According to r2SCAN+rVV10, the reaction Sb(CH3)3(g) → Sb(CH3)2* + CH3* (dissociative adsorption) at the two atoms of one dimer (bare As and bare As) on clean InAs(001)-(2×4)β2 (top-layer dimer, 2.96 nm² cell) (remark: the saddle covers only part of the step) has a transition-state interatomic distance of the Sb–As bond made in the reaction of 3.97 Å, a transition-state interatomic distance of the C–As bond made in the reaction of 2.43 Å, a TS bond length of the Sb–C bond that is cleaved of 2.60 Å and a lower bound on the size of the imaginary frequency along the reaction coordinate at the TS of 283 cm-1.